First-principles data

Calculations on Sb diffusion via vacancies in RuTi (space group Pm3̄m, no. 221) (substitutional on the Ti site, paired with V_Ti) with r2SCAN meta-GGA (remark: not checked against measurements; activation energies built on it missed their lab check) yield a 3D migration barrier of 2.81 eV and a maximum saddle-point energy of the dopant-moving jumps, with the lowest dopant–vacancy pair as zero of 2.81 eV. Calculations on an Al atom (bonded to 2 C and Cl, and to N of the surface) of intact adsorbed AlMe2Cl on clean (101̄0) surface of GaN (areal coverage of 1.01 per square nanometer) with PBEsol ΔSCF on r²SCAN+rVV10 geometries (remark: its lab check passed, but had no case like this; its calibration, in a metal, may not carry over; at best metastable, as a reacted form is lower) yield an Al 2p3/2 binding energy (referenced to the vacuum level of the adsorbate-free surface, calibrated to one measured line) of 77.82 eV. With transition-state theory on HSE06-D3(BJ)//r²SCAN+rVV10, we obtain for the reaction (O)2Ta(NMe2)3* + H2O → (O)2Ta(NMe2)2(OH)* + HNMe2 (co-reactant's ligand exchange; following O-H* + Ta(NMe2)5 → O-Ta(NMe2)4* + HNMe2 and then O-H* + O-Ta(NMe2)4* → (O)2Ta(NMe2)3* + HNMe2; the grafted Ta is bonded to two O of the surface) on amorphous SiO2 with 4.1 OH per nm² (1.45 nm² cell) (remark: r2SCAN+rVV10 missed its lab check on barriers; a higher saddle may lie on the way; one patch of a glass that a learned potential made) a log10 of the reaction rate per free site (s⁻¹) from the gas phase at 1 Torr and 100 °C of 3.4, a log10 of the reaction rate per free site (s⁻¹) from the gas phase at 1 Torr and 200 °C of 3.1, a log10 of the reaction rate per free site (s⁻¹) from the gas phase at 1 Torr and 300 °C of 2.8, a log10 of the reaction rate per free site (s⁻¹) from the gas phase at 1 Torr and 400 °C of 2.7, a common logarithm of the rate coefficient in s⁻¹ for reaction from the adsorbed state at T = 100 °C of 4.8 and a common logarithm of the rate coefficient in s⁻¹ for reaction from the adsorbed state at T = 200 °C of 6.3. Calculations on B_Si–Mg_Si in beta-silicon nitride (charge-state-specific ground-state geometry) with r2SCAN meta-GGA (remark: the pair may not be bound; not checked against measurements) yield a relaxation volume in charge state -3 with the Fermi level at the valence band maximum of 4.2 Å^3, a ΔV_rel (q = -3, E_F = E_C) of -2.7 Å^3, a slope of defect formation energy vs. (001) biaxial tensile strain, charge state -3, Fermi level at VBM of -70 meV/%, a minimum ∂E_form/∂ε over orientations, uniaxial tension along [100] with lateral relaxation, charge state -3, Fermi level at E_v of -72 meV/% and a max ∂E_form/∂ε for [100] uniaxial stress, tension positive, maximum taken over orientations, charge state q = -3, ε_F = VBM of 18 meV/%. With r²SCAN+rVV10, we obtain for an O dangling bond (backed by one Al and one H) with added H near the interface of amorphous Al2O3 on monolayer WSe2 (1.9 Å into the amorphous Al2O3 from interface 2) (remark: one site in one model; this method missed its lab check) an equilibrium O-H bond length, charge state 0 of 1.019 Å, a harmonic O–H stretching wavenumber in charge state 0 of 2729 1/cm, a harmonic O–D stretching frequency, charge state 0 of 1987 1/cm and an anharmonic fundamental O–²H stretch wavenumber, charge state 0 of 1711 1/cm. With CCSD(T)//ωB97X-D3(BJ), we obtain for the gas-phase dissociative electron attachment e⁻ + PCl2(OtBu) → PCl(OtBu) + Cl⁻ (remark: not checked against measurements) a thermodynamic threshold energy at 0 K of -0.09 eV. Calculations on an isolated Ni adatom on Pd(111) with RPBE (remark: the same calculation in r2SCAN+rVV10 missed its lab check on barriers; the slab's magnetism may be an artefact) yield an E_a for hopping along the fast-diffusion direction of 0.134 eV. Calculations on a Ga atom (with a share of the trapped electrons; neighbours O at 1.87, 1.97 and 1.98 Å; nearest metal Zn at 2.60 Å; 1.54 Å from the defect) at an O vacancy with one H 2.0 Å away (charge -1; as H on metal; the missing O was bonded to 2 Ga and 2 Zn; the metals nearest to the vacant site are Ga at 1.5 Å, Zn at 1.6 Å, Ga at 2.0 Å, Zn at 2.7 Å and Zn at 2.8 Å) in amorphous Ga-Zn oxide (Ga:Zn = 2:1) with HSE06 ΔSCF on r²SCAN geometries (remark: not checked against measurements; a learned potential made the glass; metals trap two of the electrons; without the cell's charged background, about 0.2 eV higher per unit of positive charge) yield a gallium 2p core-level binding energy minus its mean value in the film without defects of -0.97 eV. With r²SCAN+rVV10 with HSE06 band edges, we obtain for the K_Ge defect in Ge₄Se₃S (space group P1̄, no. 2) (ordered alloy, Wyckoff position 2i, coordination 1 S + 2 Se, d_avg = 2.53 Å, Δμ = 0 relative to the pure elements) (remark: not checked against measurements) a defect formation energy E^f for a mid-gap Fermi level of -2.02 eV and a most stable charge state with the Fermi level at midgap of -1 e. Calculations on interstitial hydrogen in amorphous indium titanium oxide (In:Ti = 5:1) (model 6 (155 atoms/cell)) with HISS (remark: a learned potential made the glass; not checked against measurements) yield a thermodynamic transition level (+1/-1) below E_C (most favorable site per charge state, only hydride configurations at q = -1) of -0.63 eV and a CTL (+1/-1) depth from the CBM, most stable site at each charge of -0.23 eV. Calculations on the reaction Si-O + H2S → Si-SH + H-O of one molecule with one Si-O bond in organosilicate glass (SiCOH) with one methyl group to three Si (modelled as Si30C10O55H30) (at one 1.63 Å bond picked for a low transition state, with the attacked Si bonded to 4 O, and the leaving O to 2 Si at an angle of 126° to the bond) with r²SCAN+rVV10 (remark: this method missed its lab check on reaction energies; the glass is a bond-switching model) yield a ΔG of reaction at 25 °C, 1 bar per gas of 1.18 eV, a ΔG of reaction at 400 °C, 1 bar per gas of 1.79 eV and a ΔG of reaction at 900 °C, 1 bar per gas of 2.55 eV. With HSE06 (partly with r²SCAN force constants) + T-matrix and Boltzmann transport, we obtain for the Fᵢ defect in α-alumina (defects of charge +1 at 1×10²⁰ cm⁻³, no scattering by free electrons or holes, mean over crystal directions) (remark: the same calculation in r2SCAN missed its lab check on dopants that give free carriers; the defect's scattering is probably a little low; may not be converged in the phonon mesh) a relative decrease in lattice thermal conductivity κ_L at room temperature of 25 % and a 1/κ_defective − 1/κ_pristine at room temperature of 8.7 m K/kW. Calculations on Ca_Hf–W_Hf in m-hafnium oxide (charge 0, atom: Ca with 7 O at 2.19 to 2.42 Å, part of the defect) with r²SCAN ΔSCF (remark: such values missed their lab check, which had only other elements) yield a Ca 2p core-level binding energy shift relative to substitutional Ca on the Hf site in charge state -2 of 0.65 eV, a Ca 2p initial-state CLS vs. Ca_Hf (q = -2) of 0.65 eV and a core-hole screening contribution to the Ca 2p binding-energy shift with respect to substitutional Ca_Hf with charge -2 of 0.00 eV. Calculations on the Be_Zr defect in lead zirconate (PbZrO₃) (space group Pbam, no. 55) with HSE06 hybrid DFT (remark: a further charge may be stable) yield a most positive stable charge of 0.00 e and a lowest stable net charge of -2 e. With r²SCAN (VASP), we obtain for O_Sb at the (110) APB in gallium antimonide (GaSb) (space group F4̄3m, no. 216) (q = +1) (remark: the charge may not stay on the guest) an oxygen Bader net charge at the nearest site to the fault plane of -1.2 e, a closest oxygen–gallium contact at the position nearest the plane of the fault of 1.977 Å, a distance of the O atom from its nominal position when occupying the site nearest the fault plane of 0.77 Å, a Bader charge of O far from the fault of -1.2 e, a d_min(O–Ga) far from the fault of 2.018 Å and an off-center displacement of O far from the fault of 0.60 Å. Calculations on loss of the CH₃C(O)CHC(CH₂)O ligand from Rh(CH₃C(O)CHC(CH₂)O)* to the Rh(100) surface, leaving Rh* with rev-vdW-DF2 (remark: this method puts whole depositions too far uphill) yield an energy of reaction with all species adsorbed separately of 0.05 eV.